Zr2PdPtSi4 (Pm, No. 6), 1 + 1 superlattice by GGA-PBEsol => E_f -0.77 eV atom⁻¹
NiRuSi4 (P4/nmm, No. 129), 2 + 2 superlattice by GGA-PBE => density of states N(E) averaged over approximately E_F ± 0.4 eV 0.358 states/eV per atom
ordered Cd0.5Hg0.5Se (P3m1, No. 156), 4 + 4 superlattice by LDA => V/N 27.8 Å³ per atom
LaYO3 (P3m1) by GGA-PBE => unit cell dimension a 3.812 Å, c lattice constant 6.047 Å, mass per unit volume 6.018 g/cc, mean nearest-neighbour distance 2.333 Å, mean La–neighbor distance (7 nearest neighbors) 2.499 Å
Sb2SeTe2, ultrathin sheet, two layers, parallel, Se over a deeper Te by PET-OMat-S+D3(BJ) (machine-learned potential) => adhesion energy between the two layers 0.385 J m-2
DyPtBi (F-43m, No. 216) by GGA-PBE => net magnetic moment μ 1.61 Bohr magnetons per atom
SnGe3 (Pmn21) by SevenNet-l3i5 (machine-learned potential) => V/N 26.7 Å³ per atom
half-Heusler TiNiGe (F-43m, No. 216) by PET-OMat-S (machine-learned potential) => Poisson's ratio ν_H in the Hill approximation 0.272, longitudinal sound velocity v_l (polycrystalline) 6.161 km/s, shear sound speed (polycrystalline) 3.448 km/s, Debye temperature from elastic wave velocities 462.0 K
cubic perovskite CsPbF3 by r2SCAN+rVV10 => calculated bandgap energy 3.32 eV
WMoCo6 (P-6m2) by SevenNet-0 (machine-learned potential) => G_Hill 73.44 GPa, isotropic Young's modulus in the Voigt–Reuss–Hill (VRH) scheme 202.0 GPa, C11 385.0 GPa, C12 245.2 GPa, C13 196.7 GPa, C33 380.6 GPa
In2AlGaPAs3 (P3m1, No. 156), 3 + 3 superlattice by GGA-PBE => V/N 25.8 Å³ per atom
WSSe, ultrathin sheet by LDA => calculated lowest direct bandgap 1.883 eV